Simulation summary

compound	system	theory	substitution energy E_sub [eV]
α-Ti3C2Si	substitutional aluminum impurity at the titanium site (6-fold site), 1 out of 24	DFT (r2SCAN)	2.92